Compound & Symmetry & System & Functional & Remark & Result \\
\hline
an isolated pair of neutral Xe and Pb atoms & - & lowest electronic state found, relative to the separate atoms & scalar-relativistic PBE0 & not checked against measurements & pair potential V(r) at r = 0.4 Å 9327.9 eV; pair potential V(r) at r = 0.45 Å 6566.3 eV; pair potential V(r) at r = 0.5 Å 4784.5 eV; pair potential V(r) at r = 0.6 Å 2689.4 eV; pair potential V(r) at r = 0.7 Å 1573.6 eV; pair potential V(r) at r = 0.8 Å 969.2 eV \\
MgO & Fm-3m & interstitial Al & HSE06 & a further charge may be stable; a lower state may be missing; this method missed its lab check & highest thermodynamically stable charge state 3 e; lowest stable net charge 0.00 e \\